Task: estimate the PET-MAD-S 1.6 (machine-learned potential) result for CuBiSeO (space group No. 129) (ε_[100] = +0.8%, uniaxial).
Answer: volume 17.4 Å³ per atom

Task: estimate the r2SCAN meta-GGA result for NiFe2 (space group No. 139) (under 4.5 GPa).
Answer: volume 11.2 Å³ per atom

Task: estimate the MACE-MPA-0 (machine-learned potential) result for Mo6PtAl (space group Pm-3).
Answer: volume 15.7 Å³ per atom

Task: estimate the DFT (PBEsol) result for zirconium disulfide (ZrS2) (space group No. 14) ((010) biaxial strain, ε = -1.6%).
Answer: volume 19.4 Å³ per atom